Computed values

formula	space group	case	theory	remark	result
LaNi₂Zn₅	-	thin film exposing the (010) face, film thickness ~7 Å, plane indexed on the ordered lattice, Hg replacing the outermost Zn atoms	r2SCAN	doubtful	density of states within about 0.2 eV of the Fermi level 0.550 states/eV per atom
KCN₄HO₅	Cc	V(N) (q = 0) (site 3 of 4), calculated in a cell of 24 atoms	LAK	-	net spin moment of the cell 1 μB; largest spin moment on one atom 0.442 μB
Sr6AuN	C2/m	-	r2SCAN	-	density of states within about 0.4 eV of the Fermi level 0.722 states/eV per atom
Sc4Pt3Ag	R-3m	-	HSE06	-	density of states within about 0.4 eV of the Fermi level 0.470 states/eV per atom
TaSnS₄	C2/m	-	rVV10	-	density of states within about 0.4 eV of the Fermi level 0.327 states/eV per atom
Nb₂Pt₂S₇Br	Cm	dopants on mutually distant sites	r2SCAN+D3(BJ)	-	shortest distance between the two Br atoms 6.569 Å
In5Al3P8	Cm	neutral Cu interstitial, 32-atom cell	PBEsol	-	calculated widest gap near the Fermi level 0.345 eV; calculated gap between filled and empty levels 0.000 eV
MgHgSe2	Pmn21	-	HSE06	-	calculated band gap 1.3 eV